DFT results

reaction Mo(N(CH3)2)4* → Mo(N(CH3)2)3* + N(CH3)2* on Si-terminated tetragonal MoSi2(112) precovered with 1.2 N(CH3)2 per nm², 1.65 nm² surface supercell
functional: rev-vdW-DF2
remark: the saddle has no imaginary mode on a rigid slab; the barrier may be too low, as DFT didn't follow the whole path
Mo-N distance in the transition state (breaking bond): 2.96 Å
net Bader charge on the adsorbate in the transition state: -0.77 e
zero-point correction to the forward barrier: -0.02 eV

Mo(NH)(PF$_3$)$_4$* → Mo(PF$_3$)$_4$* + NH* on the Mo/N-terminated β-Mo$_2$N(001) surface
functional: rev-vdW-DF2
remark: further bonds break past the saddle
Mo-N distance in the transition state (breaking bond): 2.73 Å
magnitude of the transition state's imaginary frequency (rigid slab): 241 cm-1
net Bader charge on the adsorbate in the transition state: -1.78 e
zero-point correction to the forward barrier: -0.05 eV